Computed values

crystal, space group, case, method, result
Cr₂FeAl, Pmmm, -, AM05, density of states within about 0.4 eV of the Fermi level 1.136 states/eV per atom; largest spin moment on one atom 0.000 μB
CoNiCu₈, P2/m, -, r²SCAN, net moment 0.2 μB per atom
ordered In₀.₂₅Al₀.₇₅P₀.₅Sb₀.₅, Cm, -1% equibiaxial strain in (001), RS-DDH, calculated smallest direct gap 1.631 eV
SrH4O2Br2, C2/m, -, GGA-PBEsol, volume 21 Å³ per atom